Simulation summary

LaLuCu2O2Se2 (space group P4mm), neutral vacant oxygen site, 32-atom supercell, referenced to the pure elements
functional: TM
remark: doubtful: it includes the strain energy of another functional's geometry
formation energy: 6.28 eV